Calculated properties

GaAl2N2Sb (P21) by DFT-r2SCAN (remark: without LO-TO splitting) -> highest optical phonon frequency at Γ 659 cm⁻¹
tetragonal FeCu₄S₄ (I4̄2m) by MACE-MPA-0 (machine-learned potential) (remark: without LO-TO splitting) -> highest optical phonon frequency at Γ 335 cm⁻¹